Ba₂Ni₂Ge₂N [C2/m, No. 12]
functional: DFT-r2SCAN
Drude plasma energy ħΩ_p: 3.19 eV
square root of the mean-square Fermi velocity: 4.63 ×10⁵ m/s
ρλ: 23.5 ×10⁻¹⁶ Ω m²
plasma frequency along the direction where it is lowest: 1.65 eV
maximum plasma energy ħω_p: 4.05 eV
product of resistivity and electron mean free path along the most favourable axis: 15.2 ×10⁻¹⁶ Ω m²

La₂Sc₃Ge₄ [P2₁/c, No. 14]
functional: DFT-r2SCAN
Drude plasma energy ħΩ_p: 1.80 eV
square root of the mean-square Fermi velocity: 2.16 ×10⁵ m/s
ρλ: 35.0 ×10⁻¹⁶ Ω m²
plasma frequency along the direction where it is lowest: 1.44 eV
maximum plasma energy ħω_p: 1.96 eV
product of resistivity and electron mean free path along the most favourable axis: 30.1 ×10⁻¹⁶ Ω m²

LaGaAl₃ [I4mm, No. 107]
functional: DFT-r2SCAN
Drude plasma energy ħΩ_p: 5.07 eV
square root of the mean-square Fermi velocity: 6.61 ×10⁵ m/s
ρλ: 13.4 ×10⁻¹⁶ Ω m²
plasma frequency along the direction where it is lowest: 4.74 eV
maximum plasma energy ħω_p: 5.68 eV
product of resistivity and electron mean free path along the most favourable axis: 10.4 ×10⁻¹⁶ Ω m²

Zr₃Ti [Imm2, No. 44]
functional: DFT-r2SCAN
Drude plasma energy ħΩ_p: 3.71 eV
square root of the mean-square Fermi velocity: 3.56 ×10⁵ m/s
ρλ: 14.2 ×10⁻¹⁶ Ω m²
plasma frequency along the direction where it is lowest: 3.56 eV
maximum plasma energy ħω_p: 3.81 eV
product of resistivity and electron mean free path along the most favourable axis: 13.8 ×10⁻¹⁶ Ω m²

MgAuO₂ [Cmmm, No. 65]
functional: DFT-r2SCAN
Drude plasma energy ħΩ_p: 0.98 eV
square root of the mean-square Fermi velocity: 1.94 ×10⁵ m/s
ρλ: 133 ×10⁻¹⁶ Ω m²
plasma frequency along the direction where it is lowest: 0.72 eV
maximum plasma energy ħω_p: 1.26 eV
product of resistivity and electron mean free path along the most favourable axis: 86.0 ×10⁻¹⁶ Ω m²

Mg2Pd4Ga3 [C2/m]
functional: DFT-r2SCAN
Drude plasma energy ħΩ_p: 5.87 eV
square root of the mean-square Fermi velocity: 7.78 ×10⁵ m/s
ρλ: 12.1 ×10⁻¹⁶ Ω m²
plasma frequency along the direction where it is lowest: 4.99 eV
maximum plasma energy ħω_p: 6.76 eV
product of resistivity and electron mean free path along the most favourable axis: 9.60 ×10⁻¹⁶ Ω m²

V₈Al₃ [C2/m, No. 12]
functional: DFT-r2SCAN
Drude plasma energy ħΩ_p: 2.40 eV
square root of the mean-square Fermi velocity: 1.85 ×10⁵ m/s
ρλ: 18.0 ×10⁻¹⁶ Ω m²
plasma frequency along the direction where it is lowest: 1.44 eV
maximum plasma energy ħω_p: 3.24 eV
product of resistivity and electron mean free path along the most favourable axis: 11.7 ×10⁻¹⁶ Ω m²

SmRu2Ge2 [I4/mmm]
functional: DFT-r2SCAN
Drude plasma energy ħΩ_p: 4.47 eV
square root of the mean-square Fermi velocity: 5.77 ×10⁵ m/s
ρλ: 15.0 ×10⁻¹⁶ Ω m²
plasma frequency along the direction where it is lowest: 3.74 eV
maximum plasma energy ħω_p: 5.66 eV
product of resistivity and electron mean free path along the most favourable axis: 10.0 ×10⁻¹⁶ Ω m²